Calculated properties

crystal, symmetry, case, functional, surface energy σ [J/m2], measured
CsPbBr3, Pnma, "(010) surface, 9.0 Å film", MACE-MPA-0 (machine-learned potential), 0.14, -
Ca2SbCl, P3m1, "(11-20) surface, 6.9 Å film", GGA-PBEsol, 0.54, -
(010)-oriented ordered NbAs0.5P0.5 surface, Imm2, 6.8 Å thick film, PET-OMat-S (machine-learned potential), 2.31, -
(111)-oriented fcc Ag surface, -, 12.0 Å thick film, SCC-DFTB (tight binding), 1.08, Ag (Fm-3m): mean surface energy 1.14 J/m² (crystal-vapour)